Relaxed structures from a DFT study of interstitial N at the C core of the Frank partial of vacancy type in SiC (P63mc)

They can include metastable forms and reference structures, such as a clean host or a free molecule. Learned potentials proposed many of the starting structures, and made any amorphous part.

The defect in the dipole's cell (C360NSi360, charge +1), relaxed in r2SCAN:
721
Lattice="15.9459 -19.0004 0.0069 16.0182 19.0004 0.1043 0 0 12.3107" pbc="T T T"
Si 17.688 -13.533 0.027
C 17.708 -11.619 0.04
C 15.941 -9.071 0.035
C 14.215 -6.5 0.034
C 10.764 -3.767 0.027
Si 5.327 3.006 0.042
Si 21.256 -10.86 0.065
C 21.256 -8.979 0.063
Si 19.476 -8.421 0.056
Si 24.802 -8.036 0.07
C 19.49 -6.537 0.069
Si 15.998 -5.932 0.056
Si 21.245 -5.857 0.075
C 16.054 -4.063 0.082
C 21.263 -3.993 0.091
Si 12.595 -3.37 0.066
Si 17.814 -3.436 0.095
C 17.892 -1.564 0.13
C 12.75 -1.541 0.133
Si 16.156 -0.939 0.128
Si 21.365 -0.91 0.143
C 8.935 2.82 0.1
C 14.281 3.401 0.13
C 19.481 3.423 0.143
Si 10.712 3.729 0.12
Si 21.237 3.991 0.141
Si 16.023 4.055 0.131
C 5.346 4.933 0.051
C 10.668 5.588 0.102
Si 7.098 5.764 0.082
C 15.999 5.928 0.112
C 21.264 5.851 0.105
Si 12.446 6.367 0.106
Si 17.762 6.574 0.109
C 7.119 7.664 0.074
C 12.462 8.246 0.092
C 17.765 8.468 0.091
Si 10.656 8.68 0.085
Si 15.989 9.081 0.09
C 10.665 10.561 0.069
Si 11.055 -0.918 0.158
C 11.022 0.879 0.191
C 16.127 0.926 0.156
Si 14.393 1.541 0.153
Si 19.535 1.553 0.203
C 21.271 0.918 0.291
Si 9.201 0.977 0.277
C 8.078 -3.442 1.408
Si 6.214 0.37 1.445
C 25.252 0.464 1.354
C 16.756 -16.738 1.525
C 13.219 -14.038 1.522
Si 15.014 -13.482 1.542
C 9.725 -11.11 1.522
Si 13.281 -10.83 1.545
C 7.949 -8.407 1.498
Si 11.526 -8.175 1.534
C 11.55 -6.3 1.54
C 6.187 -5.683 1.489
Si 8.015 -5.306 1.462
C 2.653 -2.881 1.478
Si 4.494 -2.276 1.474
Si 24.233 -1.102 1.542
C 4.444 -0.314 1.507
Si 0.765 0.338 1.496
Si 27.174 0.532 1.498
Si 2.625 2.908 1.546
C 18.594 -14.174 1.567
Si 20.376 -13.472 1.597
C 15.036 -11.567 1.559
C 20.389 -11.557 1.599
Si 18.596 -10.975 1.583
C 18.6 -9.081 1.59
C 13.275 -8.942 1.553
C 23.928 -8.743 1.608
Si 16.833 -8.451 1.58
Si 22.123 -8.293 1.604
C 16.857 -6.565 1.595
C 22.126 -6.428 1.612
Si 13.364 -5.854 1.573
Si 18.621 -5.931 1.609
Si 23.874 -5.705 1.605
C 18.661 -4.06 1.631
C 13.435 -4.006 1.605
C 23.852 -3.886 1.6
Si 15.213 -3.428 1.624
Si 20.409 -3.399 1.636
Si 9.883 -3.093 1.567
Si 25.504 -2.974 1.598
C 29.114 -2.932 1.582
C 30.879 -0.3 1.579
C 6.275 2.355 1.587
C 27.35 2.52 1.582
Si 29.168 3.029 1.604
Si 7.998 3.297 1.641
Si 23.864 3.799 1.581
C 8.011 5.207 1.624
C 23.921 5.643 1.593
C 13.358 5.831 1.648
Si 25.742 5.996 1.611
Si 9.763 6.09 1.639
Si 15.116 6.534 1.647
Si 20.406 6.509 1.641
C 9.792 7.974 1.626
Si 7.979 8.381 1.613
C 15.119 8.421 1.631
C 20.413 8.392 1.623
Si 23.988 8.708 1.609
Si 13.326 8.939 1.628
Si 18.654 9.083 1.626
C 13.321 10.839 1.611
C 18.648 10.986 1.612
Si 11.514 11.298 1.606
Si 22.207 11.405 1.608
Si 16.864 11.641 1.61
C 11.502 13.213 1.596
C 16.856 13.566 1.597
Si 13.224 14.09 1.591
Si 18.657 14.19 1.596
Si 14.973 16.76 1.581
C 15.313 -1.562 1.664
C 20.501 -1.54 1.675
C 10.032 -1.252 1.7
Si 13.593 -0.934 1.671
Si 18.744 -0.935 1.676
C 13.569 0.911 1.691
C 18.693 0.929 1.73
Si 11.83 1.486 1.711
Si 16.957 1.561 1.7
C 11.657 3.3 1.665
C 16.884 3.437 1.673
C 22.079 3.361 1.685
Si 13.396 3.98 1.665
Si 18.631 4.057 1.677
C 18.63 5.933 1.652
C 8.815 -0.225 1.881
Si 22.161 1.517 1.87
C 7.477 -0.756 2.231
Si 24.469 1.275 2.838
Si 7.249 -2.542 2.863
C 14.02 -16.688 3.037
Si 8.862 -7.892 3.038
C 8.872 -6.013 3.01
Si 5.339 -4.938 3.025
C 5.388 -2.973 3.003
C 1.699 -0.307 3.035
Si 15.845 -16.086 3.061
C 15.894 -14.162 3.08
Si 17.688 -13.534 3.102
Si 12.368 -13.302 3.062
C 17.708 -11.62 3.116
C 12.379 -11.392 3.079
Si 15.934 -10.963 3.102
Si 21.258 -10.863 3.139
Si 10.634 -10.588 3.064
C 15.941 -9.071 3.113
C 21.257 -8.981 3.139
C 10.611 -8.704 3.068
Si 14.186 -8.375 3.099
Si 19.477 -8.421 3.133
Si 24.802 -8.037 3.147
C 14.216 -6.5 3.114
C 19.491 -6.537 3.146
C 24.807 -6.167 3.143
Si 15.998 -5.933 3.135
Si 10.695 -5.621 3.076
Si 26.528 -5.267 3.14
C 10.767 -3.762 3.104
Si 12.595 -3.368 3.144
Si 23 -3.312 3.137
C 26.498 -3.338 3.135
Si 28.159 -2.333 3.115
C 23.162 -1.416 3.111
C 28.048 -0.27 3.061
Si 3.533 0.339 3.062
Si 29.94 0.359 3.108
C 3.55 2.27 3.086
Si 5.349 2.969 3.124
C 24.683 3.092 3.101
Si 26.529 3.322 3.127
C 5.35 4.914 3.128
C 26.589 5.242 3.148
Si 23.064 6.324 3.143
C 7.12 7.66 3.15
C 23.07 8.197 3.148
C 10.665 10.56 3.146
C 21.308 10.844 3.149
Si 14.178 11.553 3.147
Si 19.547 11.596 3.149
C 14.155 13.496 3.132
C 19.549 13.522 3.136
Si 15.938 14.194 3.133
C 15.91 16.125 3.121
Si 17.735 16.765 3.124
Si 21.245 -5.857 3.152
C 16.053 -4.063 3.162
C 21.264 -3.993 3.168
Si 17.814 -3.436 3.174
C 17.89 -1.563 3.21
C 12.748 -1.54 3.205
Si 11.052 -0.912 3.22
Si 16.154 -0.939 3.209
Si 21.366 -0.91 3.22
C 16.122 0.927 3.236
Si 14.385 1.541 3.232
C 8.956 2.834 3.194
C 14.278 3.4 3.208
C 19.481 3.423 3.22
Si 10.717 3.732 3.202
Si 21.237 3.991 3.219
Si 16.021 4.054 3.208
C 10.673 5.589 3.182
Si 7.099 5.755 3.157
C 15.999 5.928 3.19
C 21.264 5.851 3.183
Si 12.447 6.368 3.184
Si 17.762 6.574 3.187
C 12.463 8.246 3.169
C 17.765 8.468 3.168
Si 10.657 8.679 3.162
Si 21.318 8.953 3.159
Si 15.989 9.08 3.167
C 15.978 10.985 3.152
C 11.062 0.886 3.259
Si 9.26 0.997 3.335
Si 19.536 1.553 3.281
C 21.271 0.918 3.369
C 8.068 -3.421 4.426
C 25.252 0.464 4.431
Si 8.01 -5.289 4.522
Si 4.475 -2.272 4.548
C 16.751 -16.738 4.599
C 18.592 -14.172 4.641
C 13.218 -14.038 4.599
Si 15.013 -13.481 4.618
C 15.035 -11.566 4.636
C 9.724 -11.11 4.6
Si 13.281 -10.83 4.622
C 13.274 -8.941 4.631
C 7.948 -8.406 4.579
Si 11.525 -8.172 4.613
C 11.547 -6.294 4.62
C 6.186 -5.68 4.566
Si 9.874 -3.079 4.629
C 2.641 -2.881 4.557
Si 24.233 -1.102 4.619
C 4.423 -0.316 4.618
Si 0.748 0.336 4.564
Si 27.174 0.531 4.574
Si 2.621 2.909 4.617
Si 20.373 -13.467 4.662
C 20.388 -11.553 4.671
Si 18.596 -10.973 4.658
C 18.6 -9.08 4.667
C 23.927 -8.743 4.685
Si 16.833 -8.45 4.657
Si 22.123 -8.292 4.681
C 16.858 -6.565 4.672
C 22.127 -6.428 4.689
Si 13.363 -5.851 4.653
Si 18.622 -5.93 4.686
Si 23.874 -5.705 4.682
C 18.662 -4.06 4.708
C 13.432 -4.002 4.685
C 23.852 -3.886 4.678
Si 15.21 -3.426 4.704
Si 20.41 -3.399 4.714
Si 25.505 -2.974 4.675
C 29.111 -2.933 4.659
C 15.303 -1.561 4.744
C 30.868 -0.301 4.652
C 6.285 2.398 4.68
C 27.35 2.52 4.659
Si 29.167 3.028 4.68
Si 8.006 3.313 4.724
C 11.657 3.3 4.749
Si 23.864 3.798 4.659
Si 13.396 3.98 4.745
C 8.012 5.217 4.705
C 23.921 5.643 4.671
C 13.358 5.831 4.726
C 18.63 5.933 4.729
Si 25.742 5.995 4.689
Si 9.764 6.093 4.717
Si 15.116 6.534 4.726
Si 20.406 6.509 4.72
C 9.792 7.975 4.703
Si 7.979 8.381 4.689
C 15.119 8.421 4.709
C 20.412 8.392 4.702
Si 23.988 8.708 4.689
Si 13.326 8.939 4.705
Si 18.653 9.083 4.704
C 13.321 10.839 4.689
C 18.647 10.985 4.691
Si 11.513 11.298 4.683
Si 22.208 11.408 4.685
Si 16.863 11.639 4.688
C 11.501 13.213 4.673
C 16.853 13.564 4.675
Si 13.222 14.088 4.668
Si 18.653 14.189 4.672
Si 14.969 16.759 4.656
C 20.502 -1.54 4.752
C 10.048 -1.241 4.766
Si 13.579 -0.933 4.752
Si 18.746 -0.934 4.753
C 13.564 0.911 4.778
C 18.693 0.93 4.807
Si 11.824 1.485 4.798
Si 16.957 1.562 4.777
C 16.884 3.438 4.751
C 22.079 3.361 4.763
Si 18.631 4.057 4.754
C 8.847 -0.197 4.851
Si 22.161 1.517 4.947
C 7.499 -0.73 4.983
Si 6.107 0.485 5.101
Si 7.242 -2.56 5.858
Si 24.469 1.275 5.916
C 14.017 -16.688 6.114
Si 15.84 -16.085 6.135
Si 12.368 -13.301 6.139
Si 10.632 -10.585 6.141
C 10.607 -8.699 6.145
Si 8.857 -7.878 6.117
C 8.861 -5.987 6.087
Si 5.336 -4.935 6.099
C 5.383 -2.96 6.069
C 1.648 -0.31 6.11
C 28.046 -0.271 6.139
Si 3.451 0.33 6.137
C 15.893 -14.161 6.156
Si 17.685 -13.53 6.176
C 17.707 -11.616 6.192
C 12.378 -11.391 6.157
Si 15.934 -10.961 6.179
Si 21.255 -10.857 6.214
C 15.94 -9.07 6.19
C 21.256 -8.977 6.216
Si 14.186 -8.375 6.176
Si 19.476 -8.419 6.21
Si 24.802 -8.036 6.224
C 14.217 -6.5 6.19
C 19.491 -6.536 6.224
C 24.806 -6.167 6.22
Si 15.999 -5.932 6.211
Si 21.245 -5.857 6.23
Si 10.688 -5.608 6.153
Si 26.527 -5.267 6.218
C 16.055 -4.063 6.238
C 21.264 -3.993 6.246
C 10.75 -3.745 6.182
Si 12.585 -3.363 6.223
Si 23 -3.312 6.215
C 26.498 -3.339 6.213
Si 28.158 -2.334 6.193
C 23.162 -1.416 6.189
Si 29.935 0.358 6.185
C 3.535 2.277 6.161
Si 5.33 3.032 6.201
C 24.684 3.092 6.179
Si 26.529 3.322 6.205
C 5.337 4.952 6.204
C 26.589 5.242 6.226
Si 7.097 5.766 6.234
Si 23.063 6.324 6.22
C 7.119 7.667 6.228
C 12.463 8.246 6.247
C 23.069 8.196 6.226
C 17.764 8.467 6.246
Si 10.657 8.68 6.24
Si 21.318 8.955 6.237
Si 15.988 9.08 6.245
C 10.664 10.561 6.224
C 21.308 10.848 6.227
C 15.977 10.984 6.229
Si 14.177 11.552 6.225
Si 19.546 11.596 6.226
C 14.152 13.494 6.21
C 19.547 13.524 6.213
Si 15.933 14.192 6.21
C 15.9 16.121 6.199
Si 17.718 16.761 6.2
Si 17.815 -3.436 6.251
C 17.892 -1.563 6.285
C 12.726 -1.534 6.291
Si 11.019 -0.91 6.31
Si 16.156 -0.938 6.283
Si 21.366 -0.91 6.298
C 11.019 0.884 6.346
C 16.125 0.927 6.313
Si 14.389 1.543 6.31
C 8.945 2.832 6.274
C 14.28 3.402 6.287
C 19.481 3.423 6.298
Si 10.711 3.73 6.282
Si 21.237 3.991 6.296
Si 16.022 4.055 6.286
C 10.67 5.589 6.261
C 15.999 5.928 6.268
C 21.264 5.851 6.261
Si 12.446 6.367 6.262
Si 17.762 6.574 6.265
C 21.271 0.918 6.446
Si 9.201 0.978 6.41
Si 19.535 1.554 6.358
C 8.034 -3.338 7.507
Si 6.072 0.47 7.513
C 25.253 0.464 7.51
C 6.183 -5.669 7.642
Si 7.996 -5.249 7.596
C 2.633 -2.886 7.631
Si 4.458 -2.27 7.624
Si 0.73 0.338 7.647
C 16.741 -16.736 7.676
C 18.586 -14.163 7.717
C 13.219 -14.038 7.677
Si 15.014 -13.481 7.696
Si 20.359 -13.438 7.737
C 15.036 -11.566 7.714
C 20.382 -11.535 7.747
C 9.724 -11.109 7.677
Si 18.591 -10.965 7.736
Si 13.281 -10.829 7.7
C 18.597 -9.075 7.744
C 13.274 -8.941 7.708
C 7.946 -8.403 7.654
Si 16.831 -8.448 7.735
Si 11.525 -8.171 7.687
C 11.548 -6.295 7.69
Si 13.364 -5.852 7.726
Si 9.854 -3.058 7.712
C 29.11 -2.934 7.738
Si 24.233 -1.102 7.697
C 4.345 -0.323 7.681
C 30.859 -0.302 7.734
Si 27.174 0.531 7.653
C 27.35 2.52 7.737
Si 2.606 2.918 7.69
Si 23.865 3.798 7.737
C 23.921 5.643 7.749
Si 13.221 14.088 7.747
Si 18.648 14.187 7.749
Si 14.966 16.758 7.736
C 23.927 -8.74 7.763
Si 22.122 -8.292 7.759
C 16.857 -6.563 7.75
C 22.126 -6.427 7.767
Si 18.621 -5.93 7.764
Si 23.873 -5.705 7.76
C 18.662 -4.059 7.786
C 13.434 -4.004 7.756
C 23.852 -3.886 7.756
Si 15.212 -3.426 7.777
Si 20.41 -3.399 7.791
Si 25.505 -2.974 7.753
C 15.309 -1.561 7.816
C 20.502 -1.54 7.83
Si 13.589 -0.932 7.82
Si 18.745 -0.934 7.831
C 13.562 0.913 7.849
C 6.248 2.441 7.755
Si 29.167 3.028 7.759
Si 7.989 3.315 7.797
C 11.657 3.299 7.826
C 16.884 3.438 7.829
C 22.08 3.361 7.84
Si 13.397 3.98 7.822
Si 18.632 4.057 7.832
C 8.009 5.22 7.784
C 13.358 5.831 7.804
C 18.63 5.934 7.807
Si 25.742 5.996 7.766
Si 9.762 6.094 7.794
Si 15.116 6.534 7.803
Si 20.406 6.51 7.797
C 9.791 7.977 7.781
Si 7.978 8.385 7.767
C 15.118 8.421 7.787
C 20.412 8.393 7.779
Si 23.988 8.71 7.765
Si 13.326 8.939 7.783
Si 18.653 9.083 7.782
C 13.32 10.839 7.767
C 18.646 10.985 7.768
Si 11.513 11.298 7.761
Si 22.209 11.413 7.762
Si 16.862 11.639 7.766
C 11.501 13.213 7.751
C 16.85 13.563 7.752
C 9.983 -1.22 7.87
C 18.694 0.929 7.885
Si 11.821 1.485 7.87
Si 16.957 1.562 7.855
C 8.76 -0.145 8.039
Si 22.161 1.517 8.025
C 7.335 -0.599 8.442
Si 7.202 -2.505 8.988
Si 24.469 1.275 8.994
C 5.369 -2.97 9.149
C 14.017 -16.688 9.194
Si 15.841 -16.084 9.217
C 15.893 -14.161 9.236
Si 12.369 -13.301 9.217
C 12.378 -11.39 9.234
Si 10.633 -10.584 9.218
C 10.608 -8.696 9.22
Si 8.857 -7.876 9.187
C 8.861 -5.983 9.15
Si 10.693 -5.616 9.22
Si 5.333 -4.936 9.178
C 10.761 -3.758 9.24
C 1.651 -0.304 9.189
C 28.045 -0.27 9.219
Si 3.454 0.347 9.192
C 3.521 2.291 9.227
Si 5.296 3.076 9.238
Si 17.686 -13.529 9.257
C 17.708 -11.615 9.271
Si 15.934 -10.961 9.258
Si 21.253 -10.856 9.295
C 15.94 -9.07 9.268
C 21.254 -8.976 9.295
Si 14.185 -8.374 9.253
Si 19.475 -8.418 9.289
Si 24.801 -8.036 9.302
C 14.215 -6.499 9.267
C 19.49 -6.535 9.302
C 24.806 -6.166 9.299
Si 15.998 -5.931 9.289
Si 21.245 -5.857 9.308
Si 26.527 -5.267 9.297
C 16.054 -4.062 9.315
C 21.264 -3.993 9.324
Si 12.594 -3.367 9.292
Si 17.814 -3.436 9.328
Si 23 -3.312 9.293
C 26.498 -3.339 9.291
Si 28.158 -2.333 9.272
C 23.162 -1.416 9.267
Si 29.934 0.359 9.267
C 24.684 3.092 9.256
Si 26.529 3.322 9.283
C 5.324 4.98 9.27
C 26.589 5.242 9.304
C 10.67 5.59 9.338
Si 7.091 5.776 9.308
C 15.999 5.928 9.345
C 21.264 5.851 9.338
Si 23.064 6.325 9.298
Si 12.447 6.368 9.34
Si 17.762 6.574 9.342
C 7.118 7.672 9.305
C 12.463 8.247 9.325
C 23.069 8.197 9.302
C 17.764 8.468 9.324
Si 10.656 8.681 9.318
Si 21.318 8.956 9.313
Si 15.988 9.081 9.323
C 10.664 10.561 9.302
C 21.308 10.849 9.303
C 15.977 10.985 9.308
Si 14.177 11.553 9.303
Si 19.545 11.596 9.304
C 14.154 13.495 9.289
C 19.545 13.523 9.29
Si 15.936 14.193 9.289
C 15.905 16.123 9.279
Si 17.726 16.766 9.281
C 17.891 -1.563 9.363
C 12.749 -1.539 9.352
Si 11.056 -0.912 9.36
Si 16.155 -0.939 9.36
Si 21.366 -0.91 9.376
C 11.047 0.884 9.43
C 16.122 0.927 9.39
Si 14.385 1.541 9.387
Si 19.536 1.553 9.436
C 8.946 2.833 9.353
C 14.28 3.401 9.364
C 19.481 3.423 9.376
Si 10.718 3.733 9.36
Si 21.238 3.991 9.374
Si 16.022 4.055 9.364
C 21.271 0.918 9.524
Si 9.25 0.999 9.481
C 8.065 -3.38 10.586
C 25.252 0.464 10.588
Si 6.105 0.6 10.607
C 7.949 -8.402 10.728
C 6.187 -5.674 10.717
Si 8.006 -5.272 10.668
C 2.654 -2.872 10.714
Si 4.494 -2.265 10.697
C 4.416 -0.285 10.695
Si 0.744 0.339 10.729
Si 27.174 0.531 10.732
C 16.747 -16.736 10.758
C 18.59 -14.167 10.799
C 13.219 -14.037 10.756
Si 15.014 -13.481 10.775
Si 20.367 -13.454 10.825
C 15.036 -11.566 10.792
C 20.386 -11.545 10.834
C 9.725 -11.108 10.754
Si 18.594 -10.97 10.817
Si 13.281 -10.829 10.778
C 18.599 -9.078 10.823
C 13.274 -8.941 10.786
C 23.927 -8.741 10.842
Si 16.832 -8.449 10.812
Si 22.122 -8.292 10.838
Si 11.525 -8.171 10.764
C 16.857 -6.564 10.827
C 22.126 -6.428 10.845
C 11.546 -6.294 10.767
Si 13.362 -5.852 10.804
Si 18.621 -5.93 10.842
Si 23.873 -5.705 10.838
C 13.432 -4.003 10.834
C 23.852 -3.886 10.834
Si 9.896 -3.111 10.781
Si 25.504 -2.974 10.832
C 29.112 -2.933 10.816
Si 24.233 -1.102 10.775
C 30.867 -0.301 10.816
C 6.224 2.496 10.753
C 27.35 2.52 10.815
Si 2.614 2.916 10.771
Si 29.168 3.029 10.838
Si 23.865 3.798 10.814
C 23.921 5.643 10.826
Si 25.742 5.996 10.843
Si 7.978 8.384 10.846
Si 23.988 8.711 10.841
C 13.321 10.839 10.845
C 18.647 10.986 10.846
Si 11.513 11.298 10.839
Si 22.209 11.41 10.839
Si 16.864 11.641 10.844
C 11.501 13.213 10.829
C 16.856 13.568 10.83
Si 13.223 14.089 10.825
Si 18.657 14.193 10.828
Si 14.97 16.759 10.816
C 18.662 -4.059 10.863
Si 15.212 -3.427 10.856
Si 20.41 -3.399 10.869
C 15.307 -1.561 10.895
C 20.502 -1.54 10.907
C 10.106 -1.288 10.909
Si 13.586 -0.934 10.901
Si 18.745 -0.935 10.908
C 13.565 0.911 10.931
Si 16.958 1.561 10.931
Si 7.99 3.335 10.863
C 11.66 3.298 10.903
C 16.885 3.437 10.906
C 22.08 3.361 10.918
Si 13.398 3.98 10.9
Si 18.632 4.057 10.91
C 8.007 5.228 10.855
C 13.358 5.831 10.882
C 18.63 5.934 10.885
Si 9.762 6.097 10.871
Si 15.116 6.534 10.881
Si 20.406 6.51 10.874
C 9.791 7.978 10.858
C 15.118 8.421 10.865
C 20.412 8.393 10.856
Si 13.326 8.939 10.861
Si 18.653 9.083 10.86
C 18.694 0.929 10.962
Si 11.826 1.484 10.958
C 8.928 -0.352 11.089
Si 22.161 1.517 11.103
C 7.758 -0.839 11.73
N 6.873 0.172 12.105
Si 24.469 1.276 12.072
C 8.864 -5.995 12.234
C 5.417 -2.957 12.232
Si 7.314 -2.675 12.157
C 14.02 -16.688 12.272
Si 15.845 -16.085 12.296
C 15.895 -14.162 12.315
Si 12.369 -13.301 12.295
C 12.379 -11.391 12.312
Si 15.934 -10.963 12.336
Si 10.633 -10.585 12.296
C 10.61 -8.699 12.299
Si 14.186 -8.375 12.331
Si 8.859 -7.883 12.266
Si 10.694 -5.623 12.308
Si 5.343 -4.943 12.257
Si 28.159 -2.332 12.349
C 23.161 -1.416 12.345
C 1.691 -0.305 12.263
C 28.048 -0.27 12.297
Si 3.51 0.348 12.283
Si 29.94 0.359 12.345
C 3.542 2.279 12.313
C 24.684 3.093 12.334
C 24.806 -6.167 12.376
Si 26.528 -5.267 12.374
Si 23 -3.312 12.371
C 26.499 -3.338 12.369
Si 26.529 3.322 12.361
C 26.589 5.243 12.381
Si 23.064 6.325 12.375
C 23.07 8.197 12.379
Si 21.318 8.954 12.39
C 21.309 10.846 12.38
C 15.978 10.986 12.385
Si 14.178 11.554 12.38
Si 19.548 11.596 12.382
C 14.156 13.497 12.366
C 19.552 13.527 12.368
Si 15.939 14.195 12.367
C 15.912 16.126 12.355
Si 17.737 16.766 12.359
